Calculated properties

(0 1 0) Ba3AlHO4 surface [Pnma] by r²SCAN+rVV10 (remark: about 0.5 eV more on a face of like energy) -> E_vac − E_VBM (semilocal DFT) 3.41 eV, χ (semilocal DFT) -1.09 eV
Ti2IrPtGe2 [P-4m2] by r²SCAN -> net magnetic moment μ 0.0 μB/atom
SrCaIr4 [P-3m1] by r²SCAN -> average volume per atom 18 Å³/atom
NbVCo2Si2 [P-4m2] by r²SCAN -> density 6.35 g/cm3, E_compound − E_competing phases 61 meV/atom, cohesive energy of the solid 5.54 eV/atom
Cs2La4Th2Ge5Se7 [P1] by GGA-PBEsol -> formation enthalpy -1.3 eV/atom
Nb2B3 [Cmcm] by r²SCAN -> average volume per atom 10 Å³/atom
(1 1 -3) NiPt6Zn2 surface [C2/m], slab: large by learned potential, on a structure that it relaxed and DFT didn't -> MLIP adsorption energy of H (MLIP-relaxed structure, no DFT relaxation) -0.60 eV, MLIP adsorption energy of O (MLIP-relaxed structure, no DFT relaxation) 0.74 eV, adsorption energy of H relative to that of O from a machine-learned potential, on a structure relaxed with that potential rather than DFT -1.34 eV
GaAl4P5 [P21] by HSE06 with spin-orbit coupling -> calculated E_gap 2.5 eV
Y15AuTi15MoO56 [R-3m] by HSE -> bandgap calculated with spin–orbit coupling (SOC) 1.69 eV
Sr2Ca3Si2N6 [C2/m] by r²SCAN -> net magnetic moment μ 0.0 μB/atom
Ta2Ag2Al2C [R-3m] by r²SCAN -> average volume per atom 15 Å³/atom
ZrZnGa2 [I4/mmm] by r²SCAN -> net magnetic moment μ 0.0 μB/atom